First-principles data

[DFT-r2SCAN] VFeRuAl intermetallic (P4/nmm), (112) surface plane, no spin: work function = 4.7 eV
[DFT-r2SCAN] zinc aluminum telluride (I-42m): volume = 31 Å³ per atom